{"formula": "(2×1)-reconstructed Si(100) surface with each dimer atom capped by a single I", "case": "etch step (*Si)2(*SiI)SiI + Cl2(g) → (*Si)2SiICl + *SiICl (Cl2 breaking the Si-Si dimer bond), in-plane cell area of 1.18 nm²", "xc": "HSE06-D3(BJ)//r2SCAN+rVV10", "remark": "includes the strain of a crowded layer; its k-points omit Γ, so the gap may be too wide", "theoretical gap between the highest occupied and lowest unoccupied levels of the thin slab before reaction, including surface states [eV]": 1.85, "E_HOMO − E_vac of the slab before reaction [eV]": -5.86, "vacuum-referenced lowest unoccupied eigenvalue of the slab prior to the step [eV]": -4.02, "theoretical E_gap (thin slab, incl. surface states, products adsorbed) [eV]": 1.80}
{"formula": "(110)-oriented germanium in which every top surface atom carries one H atom", "case": "etch step (*Ge)(*GeH)GeBr2 → the surface without it + GeBr2(g) (GeBr2 leaving; once the site has reacted with 1 HBr), in-plane cell area of 1.36 nm²", "xc": "HSE06-D3(BJ)//r2SCAN+rVV10", "remark": "its k-points omit Γ, so the gap may be too wide", "theoretical gap between the highest occupied and lowest unoccupied levels of the thin slab before reaction, including surface states [eV]": 1.83, "E_HOMO − E_vac of the slab before reaction [eV]": -5.56, "vacuum-referenced lowest unoccupied eigenvalue of the slab prior to the step [eV]": -3.73, "theoretical E_LUMO − E_HOMO of the reacted thin slab (surface states counted, any gas product removed) [eV]": 1.76, "highest occupied eigenvalue of the reacted slab, referenced to the vacuum level, with no gas-phase products present [eV]": -5.18, "lowest unoccupied energy level of the slab relative to vacuum after the reaction step and removal of any gaseous product [eV]": -3.42}
{"formula": "bare (10-10) surface of GaN", "case": "etch step SOCl2(g) → Cl (on 1 Ga) + SOCl (on 1 Ga and 1 N) (SOCl2 breaking its S-Cl bond), in-plane cell area of 0.99 nm²", "xc": "HSE06-D3(BJ)//r2SCAN+rVV10", "remark": "a lower product lies off this path", "theoretical E_gap (thin slab, incl. surface states, products adsorbed) [eV]": 2.67}
{"formula": "AlN (0001) surface, H-covered", "case": "neutral Y atom on Al's site, 3/4 of top-layer atoms capped by H, 1.00 nm² supercell", "xc": "HSE06-D3(BJ)//r2SCAN+rVV10", "remark": "includes a rearrangement of the surface; its k-points omit Γ, so the gap may be too wide", "theoretical gap of the thin slab with its surface states (with Y in the third atomic layer) [eV]": 4.61, "highest occupied level of the slab (with Y in the third atomic layer, relative to vacuum) [eV]": -8.41, "lowest unoccupied level of the slab (with Y in the third atomic layer, relative to vacuum) [eV]": -3.80, "theoretical gap of the thin slab with its surface states (with Y in the fifth atomic layer) [eV]": 4.61, "highest occupied level of the slab (with Y in the fifth atomic layer, relative to vacuum) [eV]": -8.58, "lowest unoccupied level of the slab (with Y in the fifth atomic layer, relative to vacuum) [eV]": -3.98}
{"formula": "α-cristobalite SiO2(101) with 4.9 single silanols per nm²", "case": "reaction O-SiH3* + MeNH2 → O-SiH2(NHMe)* + H2 (co-reactant's ligand exchange; following O-H* + SiH3(NiPr2) → O-SiH3* + HNiPr2; the grafted Si is bonded to one O of the surface), 1.63 nm² cell", "xc": "r2SCAN+rVV10", "theoretical gap between the highest occupied and lowest unoccupied levels of the unreacted thin slab (surface states included) [eV]": 6.60, "theoretical thin-slab band gap including surface states at the transition state [eV]": 5.16, "theoretical thin-slab band gap with surface states for the product surface after any gaseous product has desorbed [eV]": 5.45}
{"formula": "β-phase Si3N4 (0001) surface functionalized with NH2 at 6.0 groups/nm² and NH at 6.0 groups/nm²", "case": "etch step (*N)ZrF3 + HF(g) + H2O(g) → *NH + H2O(g) + ZrF4(g) (HF breaking the last Zr-N back bond, with H2O as the proton's relay; once the site has reacted with 2 HF; Zr in place of the reacting Si atom; the site also has a dative bond to *NH2), in-plane cell area of 1.50 nm²", "xc": "HSE06-D3(BJ)//r2SCAN+rVV10", "theoretical gap between the highest occupied and lowest unoccupied levels of the thin slab before reaction, including surface states [eV]": 4.67, "E_HOMO − E_vac of the slab before reaction [eV]": -5.69, "vacuum-referenced lowest unoccupied eigenvalue of the slab prior to the step [eV]": -1.01, "theoretical E_LUMO − E_HOMO of the reacted thin slab (surface states counted, any gas product removed) [eV]": 4.17, "highest occupied eigenvalue of the reacted slab, referenced to the vacuum level, with no gas-phase products present [eV]": -4.90, "lowest unoccupied energy level of the slab relative to vacuum after the reaction step and removal of any gaseous product [eV]": -0.73}
{"formula": "hexagonal La2O3, clean (0001) surface", "case": "etch step *OH + *OH → *O + H2O(g) (H2O forming from OH and a neighbouring OH; once the site has reacted with 2 HF), in-plane cell area of 1.20 nm²", "xc": "HSE06-D3(BJ)//r2SCAN+rVV10", "remark": "other bonds change too; the saddle covers only a later part of the step", "theoretical band gap of the thin slab at the transition state, including surface states [eV]": 5.29}
{"formula": "hydroxylated α-Al2O3(0001), with 15.3 bridging OH per nm²", "case": "reaction O-H* + GeH4 → O-GeH3* + H2 (first ligand exchange), 1.37 nm² cell", "xc": "HSE06-D3(BJ)//r2SCAN+rVV10", "theoretical gap between the highest occupied and lowest unoccupied levels of the unreacted thin slab (surface states included) [eV]": 5.60, "E_HOMO − E_vac of the slab before the reaction step [eV]": -6.36, "lowest unoccupied eigenvalue of the slab prior to the step (E_vac = 0) [eV]": -0.76, "theoretical thin-slab band gap including surface states at the transition state [eV]": 4.36, "theoretical thin-slab band gap with surface states for the product surface after any gaseous product has desorbed [eV]": 5.60, "E_HOMO (slab, vs. vacuum, after reaction, any gas product removed) [eV]": -6.38}